Calculated properties

Task: estimate the binary-encounter-Bethe (BEB) theory on Hartree-Fock orbitals with an ωB97M-V threshold result for gaseous ZnMeEt (name: ethyl(methyl)zinc) (remark: not checked against measurements).
Answer: peak total electron-impact ionization cross section 11.7 Å² and electron energy at the peak of the ionization cross section 76 eV

Q: What does binary-encounter-Bethe (BEB) theory on Hartree-Fock orbitals with an ωB97M-V threshold give for gaseous Mo(CO)5(PF3) (name: pentacarbonyl(trifluorophosphine)molybdenum) (remark: not checked against measurements; its ionization threshold is unsure; Hartree-Fock's electronic state may differ from DFT's)?
A: The peak total electron-impact ionization cross section is 21.9 Å² and the electron energy at the peak of the ionization cross section is 98 eV.

Task: estimate the binary-encounter-Bethe (BEB) theory on Hartree-Fock orbitals with an ωB97M-V threshold result for gaseous CrBr3 (name: chromium tribromide) (remark: not checked against measurements; its ionization threshold is unsure; Hartree-Fock's electronic state may differ from DFT's).
Answer: peak total electron-impact ionization cross section 14.1 Å² and electron energy at the peak of the ionization cross section 66 eV

Q: What does binary-encounter-Bethe (BEB) theory on Hartree-Fock orbitals with an ωB97M-V threshold give for gaseous TaF5(SMe2) (name: (dimethyl sulfide)pentafluorotantalum) (remark: not checked against measurements; Hartree-Fock's electronic state may differ from DFT's)?
A: The peak total electron-impact ionization cross section is 15.6 Å² and the electron energy at the peak of the ionization cross section is 100 eV.

Task: estimate the binary-encounter-Bethe (BEB) theory on Hartree-Fock orbitals with an ωB97M-V threshold result for gaseous InMe(nBu) (name: butyl(methyl)indium) (remark: not checked against measurements).
Answer: peak total electron-impact ionization cross section 18.3 Å² and electron energy at the peak of the ionization cross section 72 eV

Q: What does binary-encounter-Bethe (BEB) theory on Hartree-Fock orbitals with an ωB97M-V threshold give for gaseous SiI(OMe)2 (name: iododimethoxosilicon) (remark: not checked against measurements)?
A: The peak total electron-impact ionization cross section is 16.0 Å² and the electron energy at the peak of the ionization cross section is 72 eV.

Q: What does binary-encounter-Bethe (BEB) theory on Hartree-Fock orbitals with an ωB97M-V threshold give for gaseous COI2 (name: diiodooxocarbon) (remark: not checked against measurements)?
A: The peak total electron-impact ionization cross section is 12.3 Å² and the electron energy at the peak of the ionization cross section is 63 eV.

Task: estimate the binary-encounter-Bethe (BEB) theory on Hartree-Fock orbitals with an ωB97M-V threshold result for gaseous InCl2(dmp) (name: dichloro(3-dimethylaminopropyl)indium) (remark: not checked against measurements).
Answer: peak total electron-impact ionization cross section 24.2 Å² and electron energy at the peak of the ionization cross section 76 eV

Q: What does binary-encounter-Bethe (BEB) theory on Hartree-Fock orbitals with an ωB97M-V threshold give for gaseous NiCl2(SMe2) (name: dichloro(dimethyl sulfide)nickel) (remark: not checked against measurements; its ionization threshold is unsure; Hartree-Fock's electronic state may differ from DFT's)?
A: The peak total electron-impact ionization cross section is 17.4 Å² and the electron energy at the peak of the ionization cross section is 75 eV.

Q: What does binary-encounter-Bethe (BEB) theory on Hartree-Fock orbitals with an ωB97M-V threshold give for gaseous WCl2Br3 (name: tribromodichlorotungsten) (remark: not checked against measurements; its ionization threshold is unsure; Hartree-Fock's electronic state may differ from DFT's)?
A: The peak total electron-impact ionization cross section is 21.4 Å² and the electron energy at the peak of the ionization cross section is 67 eV.

Task: estimate the binary-encounter-Bethe (BEB) theory on Hartree-Fock orbitals with an ωB97M-V threshold result for gaseous ZnCl(StBu) (name: (tert-butanethiolato)chlorozinc) (remark: not checked against measurements).
Answer: peak total electron-impact ionization cross section 19.4 Å² and electron energy at the peak of the ionization cross section 73 eV

Q: What does binary-encounter-Bethe (BEB) theory on Hartree-Fock orbitals with an ωB97M-V threshold give for gaseous SnS2 (name: tin disulfide)?
A: The peak total electron-impact ionization cross section is 11.4 Å².

Task: estimate the binary-encounter-Bethe (BEB) theory on Hartree-Fock orbitals with an ωB97M-V threshold result for gaseous CHBrI2 (name: bromodiiodomethane) (remark: not checked against measurements).
Answer: peak total electron-impact ionization cross section 16.2 Å² and electron energy at the peak of the ionization cross section 58 eV

Task: estimate the binary-encounter-Bethe (BEB) theory on Hartree-Fock orbitals with an ωB97M-V threshold result for gaseous Mo(O)HCl (name: chlorohydridooxomolybdenum) (remark: not checked against measurements; Hartree-Fock's electronic state may differ from DFT's).
Answer: peak total electron-impact ionization cross section 8.77 Å² and electron energy at the peak of the ionization cross section 78 eV

Task: estimate the binary-encounter-Bethe (BEB) theory on Hartree-Fock orbitals with an ωB97M-V threshold result for gaseous CF3CH=CHCF3 (name: (E)-1,1,1,4,4,4-hexafluoro-2-butene).
Answer: peak total electron-impact ionization cross section 11.5 Å²

Task: estimate the binary-encounter-Bethe (BEB) theory on Hartree-Fock orbitals with an ωB97M-V threshold result for gaseous CHClBr2 (name: dibromochloromethane) (remark: not checked against measurements).
Answer: peak total electron-impact ionization cross section 12.7 Å² and electron energy at the peak of the ionization cross section 67 eV